Calculated properties

At the r²SCAN+U+rVV10 level, CoPbKBr5 (No. 15) shows an electron DOS mass mde of 10 m₀, a 300 K effective density of conduction-band states NC of 8e+20 cm^-3, a separation between the lowest conduction band and the next one of the same spin of 0.00 eV, a hole mass of 2.0 m₀, a hole DOS mass mdh of 3.0 m₀ and a valence band effective density of states Nv at 300 K of 1.3e+20 cm^-3.

According to r2SCAN, Ca3Ga3N5 (P-1) has an electron DOS mass mde of 0.26 m₀, a 300 K effective density of conduction-band states NC of 3.3e+18 cm^-3, an energy offset of the second conduction band from the first of 1.52 eV, a hole mass of 1.3 m₀, a hole DOS mass mdh of 1.7 m₀ and a valence band effective density of states Nv at 300 K of 5.6e+19 cm^-3.

At the r2SCAN level, TlYS2O8 (No. 164) shows an electron DOS mass mde of 0.64 m₀, a 300 K effective density of conduction-band states NC of 1.3e+19 cm^-3, an energy offset of the second conduction band from the first of 0.59 eV, a hole mass of 5.9 m₀, a hole DOS mass mdh of 18 m₀ and a valence band effective density of states Nv at 300 K of 1.9e+21 cm^-3.

According to r²SCAN+rVV10, C6H6 (No. 61) has an electron DOS mass mde of 5.2 m₀, a 300 K effective density of conduction-band states NC of 3e+20 cm^-3, an energy offset of the second conduction band from the first of 0.00 eV, a hole mass of 2.9 m₀, a hole DOS mass mdh of 4.1 m₀ and a valence band effective density of states Nv at 300 K of 2.1e+20 cm^-3.

According to r²SCAN+U, MoFr2F6 (No. 139) has an electron DOS mass mde of 7.8 m₀, a 300 K effective density of conduction-band states NC of 5.5e+20 cm^-3, a separation between the lowest conduction band and the next one of the same spin of 2.73 eV, a ΔE from CBM to opposite-spin CBM of 1.07 eV, a hole DOS mass mdh of 25 m₀ and a valence band effective density of states Nv at 300 K of 3.2e+21 cm^-3.

According to r²SCAN+U, VCaRb2F6 (No. 225) has an electron DOS mass mde of 0.50 m₀, a 300 K effective density of conduction-band states NC of 8.8e+18 cm^-3, a separation between the lowest conduction band and the next one of the same spin of 1.21 eV, a hole DOS mass mdh of 24 m₀, a valence band effective density of states Nv at 300 K of 3e+21 cm^-3 and a VB1–VB2 splitting in the spin channel of the VBM of 0.00 eV.

According to r²SCAN+rVV10, AcHI2 (No. 160) has an electron DOS mass mde of 0.76 m₀, a 300 K effective density of conduction-band states NC of 1.7e+19 cm^-3, an energy offset of the second conduction band from the first of 0.42 eV, a hole mass of 2.0 m₀, a hole DOS mass mdh of 3.8 m₀ and a valence band effective density of states Nv at 300 K of 1.9e+20 cm^-3.

According to r²SCAN+rVV10, Ag3RbGeS4 (No. 11) has an electron DOS mass mde of 0.31 m₀, a 300 K effective density of conduction-band states NC of 4.3e+18 cm^-3, an energy offset of the second conduction band from the first of 0.58 eV, a hole mass of 1.1 m₀, a hole DOS mass mdh of 3.7 m₀ and a valence band effective density of states Nv at 300 K of 1.8e+20 cm^-3.

According to r²SCAN+U, VCaSi2O7 (No. 5) has an electron DOS mass mde of 4.3 m₀, a 300 K effective density of conduction-band states NC of 2.2e+20 cm^-3, a separation between the lowest conduction band and the next one of the same spin of 0.04 eV, a ΔE from CBM to opposite-spin CBM of 0.83 eV, a hole mass of 9.3 m₀ and a hole DOS mass mdh of 6.4 m₀.

According to r2SCAN, BiGdCa2O6 (No. 146) has an electron DOS mass mde of 0.42 m₀, a 300 K effective density of conduction-band states NC of 6.9e+18 cm^-3, a separation between the lowest conduction band and the next one of the same spin of 2.66 eV, a ΔE from CBM to opposite-spin CBM of 0.08 eV, a hole mass of 5.2 m₀ and a hole DOS mass mdh of 7.4 m₀.

According to r²SCAN+rVV10, C4H16B10 (C2/c) has an electron DOS mass mde of 1.3 m₀, a 300 K effective density of conduction-band states NC of 3.9e+19 cm^-3, an energy offset of the second conduction band from the first of 0.32 eV, a hole mass of 13 m₀, a hole DOS mass mdh of 11 m₀ and a valence band effective density of states Nv at 300 K of 8.7e+20 cm^-3.

According to r²SCAN+rVV10, C22H38O6 (No. 1) has an electron DOS mass mde of 4.2 m₀, a 300 K effective density of conduction-band states NC of 2.2e+20 cm^-3, an energy offset of the second conduction band from the first of 0.74 eV, a hole mass of 7.4 m₀, a hole DOS mass mdh of 4.9 m₀ and a valence band effective density of states Nv at 300 K of 2.8e+20 cm^-3.

According to r2SCAN, Ba2NF (No. 164) has an electron DOS mass mde of 1.5 m₀, a 300 K effective density of conduction-band states NC of 4.5e+19 cm^-3, an energy offset of the second conduction band from the first of 1.90 eV, a hole mass of 3.4 m₀, a hole DOS mass mdh of 6.1 m₀ and a valence band effective density of states Nv at 300 K of 3.8e+20 cm^-3.

At the r²SCAN+rVV10 level, AgPb4O4Cl (P4/n) shows an electron DOS mass mde of 1.6 m₀, a 300 K effective density of conduction-band states NC of 5e+19 cm^-3, an energy offset of the second conduction band from the first of 0.00 eV, a hole mass of 0.87 m₀, a hole DOS mass mdh of 1.2 m₀ and a valence band effective density of states Nv at 300 K of 3.2e+19 cm^-3.

At the r²SCAN+rVV10 level, PaPbTl2Br8 (No. 10) shows an electron DOS mass mde of 7.7 m₀, a 300 K effective density of conduction-band states NC of 5.3e+20 cm^-3, a separation between the lowest conduction band and the next one of the same spin of 0.00 eV, a ΔE from CBM to opposite-spin CBM of 0.34 eV, a hole DOS mass mdh of 16 m₀ and a valence band effective density of states Nv at 300 K of 1.6e+21 cm^-3.

At the r²SCAN+rVV10 level, C12H16K2N12O16Zn (No. 12) shows an electron DOS mass mde of 4.3 m₀, a 300 K effective density of conduction-band states NC of 2.2e+20 cm^-3, an energy offset of the second conduction band from the first of 0.04 eV, a hole mass of 13 m₀, a hole DOS mass mdh of 11 m₀ and a valence band effective density of states Nv at 300 K of 9.3e+20 cm^-3.

At the r²SCAN+rVV10 level, C9H13N3OSSn (No. 4) shows an electron DOS mass mde of 8.7 m₀, a 300 K effective density of conduction-band states NC of 6.4e+20 cm^-3, an energy offset of the second conduction band from the first of 0.00 eV, a hole mass of 5.7 m₀, a hole DOS mass mdh of 7.2 m₀ and a valence band effective density of states Nv at 300 K of 4.9e+20 cm^-3.

According to r²SCAN+U+rVV10, MnCuCl6 (No. 12) has an electron DOS mass mde of 5.7 m₀, a 300 K effective density of conduction-band states NC of 3.4e+20 cm^-3, a separation between the lowest conduction band and the next one of the same spin of 0.17 eV, a ΔE from CBM to opposite-spin CBM of 1.87 eV, a hole mass of 3.2 m₀ and a hole DOS mass mdh of 4.3 m₀.

According to r2SCAN, CuEuF6 (No. 148) has an electron DOS mass mde of 24 m₀, a 300 K effective density of conduction-band states NC of 2.9e+21 cm^-3, a separation between the lowest conduction band and the next one of the same spin of 0.26 eV, a hole mass of 20 m₀, a hole DOS mass mdh of 17 m₀ and a valence band effective density of states Nv at 300 K of 1.8e+21 cm^-3.

According to r²SCAN+rVV10, Ag2CaSiSe4 (No. 23) has an electron DOS mass mde of 0.24 m₀, a 300 K effective density of conduction-band states NC of 3e+18 cm^-3, an energy offset of the second conduction band from the first of 1.12 eV, a hole mass of 0.33 m₀, a hole DOS mass mdh of 0.38 m₀ and a valence band effective density of states Nv at 300 K of 5.9e+18 cm^-3.

At the r²SCAN+rVV10 level, Bi4PaPrSr2 (No. 10) shows an electron DOS mass mde of 2.2 m₀, a 300 K effective density of conduction-band states NC of 8.4e+19 cm^-3, an energy offset of the second conduction band from the first of 0.01 eV, a hole mass of 0.36 m₀, a hole DOS mass mdh of 0.62 m₀ and a valence band effective density of states Nv at 300 K of 1.2e+19 cm^-3.

According to r2SCAN, Sr3ZnNb2O9 (P-3m1) has an electron DOS mass mde of 0.97 m₀, a 300 K effective density of conduction-band states NC of 2.4e+19 cm^-3, an energy offset of the second conduction band from the first of 0.13 eV, a hole mass of 1.0 m₀, a hole DOS mass mdh of 7.6 m₀ and a valence band effective density of states Nv at 300 K of 5.2e+20 cm^-3.

At the r²SCAN+rVV10 level, TiAg3LiSe4 (No. 215) shows an electron DOS mass mde of 4.0 m₀, a 300 K effective density of conduction-band states NC of 2e+20 cm^-3, an energy offset of the second conduction band from the first of 0.21 eV, a hole mass of 0.71 m₀, a hole DOS mass mdh of 1.7 m₀ and a valence band effective density of states Nv at 300 K of 5.3e+19 cm^-3.

At the r²SCAN+rVV10 level, RbNaScCl5 (C2/c) shows an electron DOS mass mde of 5.1 m₀, a 300 K effective density of conduction-band states NC of 2.9e+20 cm^-3, an energy offset of the second conduction band from the first of 0.07 eV, a hole mass of 5.3 m₀, a hole DOS mass mdh of 8.3 m₀ and a valence band effective density of states Nv at 300 K of 6e+20 cm^-3.

According to r2SCAN, Na4KF5 (No. 12) has an electron DOS mass mde of 0.57 m₀, a 300 K effective density of conduction-band states NC of 1.1e+19 cm^-3, an energy offset of the second conduction band from the first of 2.65 eV, a hole mass of 10 m₀, a hole DOS mass mdh of 13 m₀ and a valence band effective density of states Nv at 300 K of 1.2e+21 cm^-3.

At the r²SCAN+rVV10 level, Cs2PaUS6 (Fm-3m) shows an electron DOS mass mde of 3.1 m₀, a 300 K effective density of conduction-band states NC of 1.4e+20 cm^-3, a separation between the lowest conduction band and the next one of the same spin of 0.01 eV, a hole mass of 0.63 m₀, a hole DOS mass mdh of 3.1 m₀ and a valence band effective density of states Nv at 300 K of 1.4e+20 cm^-3.

According to r2SCAN, AgBiOS (Pcca) has an electron DOS mass mde of 0.39 m₀, a 300 K effective density of conduction-band states NC of 6.1e+18 cm^-3, an energy offset of the second conduction band from the first of 0.11 eV, a hole mass of 0.72 m₀, a hole DOS mass mdh of 1.8 m₀ and a valence band effective density of states Nv at 300 K of 5.9e+19 cm^-3.

At the r2SCAN level, Cs3IrF7 (P4/mbm) shows an electron DOS mass mde of 11 m₀, a 300 K effective density of conduction-band states NC of 9.5e+20 cm^-3, a separation between the lowest conduction band and the next one of the same spin of 0.00 eV, a ΔE from CBM to opposite-spin CBM of 2.83 eV, a hole DOS mass mdh of 16 m₀ and a valence band effective density of states Nv at 300 K of 1.6e+21 cm^-3.

At the r2SCAN level, ZrAsO4 (No. 8) shows an electron DOS mass mde of 2.3 m₀, a 300 K effective density of conduction-band states NC of 8.5e+19 cm^-3, an energy offset of the second conduction band from the first of 0.44 eV, a hole mass of 3.9 m₀, a hole DOS mass mdh of 6.9 m₀ and a valence band effective density of states Nv at 300 K of 4.5e+20 cm^-3.

At the r2SCAN level, GaSrF5 (No. 87) shows an electron DOS mass mde of 0.55 m₀, a 300 K effective density of conduction-band states NC of 1e+19 cm^-3, an energy offset of the second conduction band from the first of 1.10 eV, a hole mass of 15 m₀, a hole DOS mass mdh of 12 m₀ and a valence band effective density of states Nv at 300 K of 1e+21 cm^-3.

At the r²SCAN+rVV10 level, MgTe (P63/m) shows an electron DOS mass mde of 0.27 m₀, a 300 K effective density of conduction-band states NC of 3.6e+18 cm^-3, an energy offset of the second conduction band from the first of 0.05 eV, a hole mass of 1.3 m₀, a hole DOS mass mdh of 1.8 m₀ and a valence band effective density of states Nv at 300 K of 6e+19 cm^-3.

At the r2SCAN level, Cu2BaSe2 (No. 139) shows an electron DOS mass mde of 0.54 m₀, a 300 K effective density of conduction-band states NC of 1e+19 cm^-3, an energy offset of the second conduction band from the first of 0.86 eV, a hole mass of 1.3 m₀, a hole DOS mass mdh of 3.7 m₀ and a valence band effective density of states Nv at 300 K of 1.8e+20 cm^-3.